Simulation summary

vdW-DF-cx run on TiWSi (Pnma, No. 62), (100) surface, 10.0-Å-thick slab (remark: doubtful: it includes the strain energy of another functional's geometry) finished: surface energy σ = 3.45 J/m²
DFT-LDA run on Pt3Zn2 (P4/mmm, No. 123), (110) surface, 4.0-Å-thick slab (remark: doubtful: it includes the strain energy of another functional's geometry) finished: surface energy σ = 2.42 J/m²